Computed values

According to HSE12s, monoclinic La6CN2O3 in No. 12 has a density of states N(E) averaged over approximately EF ± 0.4 eV of 0.206 states/eV per atom.
At the r²SCAN level, a neutral Sc-on-Rh antisite (next to 7 Ga, 6 Rh and 1 Sc) in monoclinic Ga5Rh6Sc in No. 12 (36-atom cell) shows a density of states N(E) averaged over approximately EF ± 0.4 eV of 0.377 states/eV per atom.
According to HSE12, an Al atom occupying a Si lattice site in orthorhombic Au2ScMgSi2 in No. 38 (1 in 8) has a density of states N(E) averaged over approximately EF ± 0.4 eV of 0.265 states/eV per atom.
According to r²SCAN, HfTiPd4Al2 in P-6m2 has a density of states N(E) averaged over approximately EF ± 0.4 eV of 0.561 states/eV per atom.
According to r²SCAN, orthorhombic SnLa2Se5 in No. 55 has a density of states N(E) averaged over approximately EF ± 0.4 eV of 0.132 states/eV per atom.
At the HISS level, a S atom occupying an O lattice site in cubic spinel Rh2CuO4 (1 in 16) (remark: doubtful: the cell isn't fully relaxed) shows a density of states N(E) averaged over approximately EF ± 0.4 eV of 0.000 states/eV per atom, a net magnetic moment of the simulation cell (spin only) of 4 μ_B and a maximum spin magnetic moment on a single atom of 0.798 μ_B.
At the OFR2 level, neutral interstitial Al in tetragonal AlPt5Hf in No. 123 (28-atom cell) shows a density of states N(E) averaged over approximately EF ± 0.4 eV of 0.141 states/eV per atom.
At the BLYP level, WGeSi in I4mm shows a density of states N(E) averaged over approximately EF ± 0.4 eV of 0.201 states/eV per atom.
At the r²SCAN level, monoclinic Nb2Y5O12 in No. 12 shows a density of states N(E) averaged over approximately EF ± 0.4 eV of 0.081 states/eV per atom.
According to GGA-PBEsol, a Zn atom occupying a Pt lattice site in cubic Cu4PtLa in No. 216 (1 in 4) has a density of states N(E) averaged over approximately EF ± 0.4 eV of 0.454 states/eV per atom.
At the r²SCAN+SOC level, a neutral In-on-Sr antisite (13-fold site) in Sr6AgIn in C2/m (32-atom cell) shows a density of states N(E) averaged over approximately EF ± 0.4 eV of 0.899 states/eV per atom.
According to HSE12s, a neutral C interstitial in tetragonal InPdTi2 in No. 123 (32-atom cell) has a density of states N(E) averaged over approximately EF ± 0.4 eV of 0.798 states/eV per atom.
At the r²SCAN level, an Al atom occupying a Co lattice site in inverse Heusler CoFe2Ge (1 in 8) shows a density of states N(E) averaged over approximately EF ± 0.4 eV of 0.518 states/eV per atom, a spin polarisation in the vicinity of the Fermi level of -21.04 %, a net magnetic moment of the simulation cell (spin only) of 44.14 μ_B and a maximum spin magnetic moment on a single atom of 2.840 μ_B.
According to rVV10, tetragonal V3Te2 in No. 139 has a density of states N(E) averaged over approximately EF ± 0.4 eV of 0.756 states/eV per atom.
According to GGA-PBEsol, P substituting for C (site 1 of 2) in Nb4GaC3 in P63/mmc (16.7% P) has a density of states N(E) averaged over approximately EF ± 0.4 eV of 0.396 states/eV per atom.
According to GGA-PBEsol, a neutral F interstitial in BaTi2AlO6 in Cm (30-atom cell) has a density of states N(E) averaged over approximately EF ± 0.4 eV of 0.321 states/eV per atom, a spin polarisation in the vicinity of the Fermi level of 48.67 %, a net magnetic moment of the simulation cell (spin only) of 1.993 μ_B and a maximum spin magnetic moment on a single atom of 0.399 μ_B.